- hexagonal ReSTe (P6₃mc, #186), 2D form, 2 layers: DFT-PBE density of states within about 0.2 eV of the Fermi energy 0.802 states/eV per atom
- monoclinic ZrTi₃N₄ (C2/m, #12): DFT-PBEsol density of states within about 0.2 eV of the Fermi energy 0.403 states/eV per atom
- monoclinic NiAl₂ (P2₁/m, #11), (010) surface plane, 5.6 Å film: optB88-vdW density of states within about 0.2 eV of the Fermi energy 0.586 states/eV per atom
- trigonal CoNi₂Si₆ (P3̄m1, #164), (112̄0) surface plane, 7.6 Å film: DFT-PBE (remark: doubtful) density of states within about 0.2 eV of the Fermi energy 0.249 states/eV per atom
- TaNbN2 (P-6m2): AM05 density of states within about 0.2 eV of the Fermi energy 0.080 states/eV per atom
- hcp Ru (P63/mmc): PW91 density of states within about 0.2 eV of the Fermi energy 0.812 states/eV per atom, average electron speed at the Fermi level 6.729 10⁵ m/s
- orthorhombic CoFe (Cmmm, #65), (100) surface plane, 4.2 Å film: DFT (LDA) density of states within about 0.2 eV of the Fermi energy 1.427 states/eV per atom, largest on-site spin moment 3.077 μB
- hexagonal AgCd (P6̄m2, #187), (112̄0) surface plane, 9.0 Å film: DFT-PBE (remark: doubtful) density of states within about 0.2 eV of the Fermi energy 0.335 states/eV per atom
- orthorhombic HfZrSi₂ (Pmc2₁, #26), (010) surface plane, 10.6 Å film: PW91 density of states within about 0.2 eV of the Fermi energy 0.661 states/eV per atom
- orthorhombic ZrTiP₂Cl₂ (Pmm2, #25), 2D form, 2 layers: DFT (LDA) density of states within about 0.2 eV of the Fermi energy 0.164 states/eV per atom
- orthorhombic RbHg₂ (Imma, #74), (100) surface plane, 8.0 Å film: DFT-r2SCAN density of states within about 0.2 eV of the Fermi energy 0.533 states/eV per atom
- hexagonal SrAlGe (P6̄m2, #187), (112̄0) surface plane, 6.5 Å film: DFT (LDA) density of states within about 0.2 eV of the Fermi energy 0.386 states/eV per atom